Q: What does r2SCAN on HSE06 geometries give for the zinc–beryllium complex (Zn_Al–Be_Al) in w-AlN (charge +1, spin 3/2, about Cs symmetry, nucleus: Al with 4 N at 1.87 to 1.89 Å, 1.89 Å from the atom with the most spin) (remark: a lower, rearranged state exists; a state with opposed spins is lower; the ground state is unsure; the isotropic part lacks core polarization)?
A: The ²⁷Al Fermi contact coupling A_iso is -7.93 MHz and the axial part b of the aluminum-27 hyperfine interaction (A∥ = A_iso + 2b) is 0.21 MHz.

Task: estimate the DD-PBE0 on HSE06 geometries result for the carbon–carbon complex (C_O–C_O) in alpha-Al₂O₃ in No. 167 (charge -1, spin 1/2, about C1 symmetry, nucleus: Al with 5 O at 1.85 to 2.05 Å and 1 C at 1.94 Å, 1.94 Å from the atom with the most spin) (remark: the isotropic part lacks core polarization).
Answer: ²⁷Al Fermi contact coupling A_iso -22.6 MHz and axial part b of the aluminum-27 hyperfine interaction (A∥ = A_iso + 2b) 2.05 MHz